Calculated properties

- elementary step CH$_{3}$OH* → CH$_{3}$* + OH* on Mo(110) at an Cl precoverage of 5.3 nm⁻², in-plane cell area 1.12 nm²: harmonic transition-state theory on rev-vdW-DF2 (remark: this method missed its lab check on clean surfaces' barriers; the layer rearranges into a higher form than its reference, and a lower one may exist; a structure isn't fully relaxed; a lower path, on which other bonds change too, may exist) log10 k$_{b}$ (s⁻¹ per site, unit coverages) at 300 °C -7.5
- H$_{2}$* dissociation to 2 H* on Ru(10$\bar{1}$5) + 2.4 PhEt/nm², 1.69 nm² cell, PhEt: ethylbenzene: harmonic transition-state theory on optB88-vdW//rev-vdW-DF2 (remark: the same calculation in rev-vdW-DF2 missed its lab check on clean surfaces' barriers; getting through the layer probably has a higher barrier; no saddle, as the path falls straight to the products) log10 k$_{b}$ (s⁻¹ per site, unit coverages) at 300 °C 3.0, common logarithm of the reaction probability per surface collision from the gas phase at 300 °C, layer blocking not included -1.9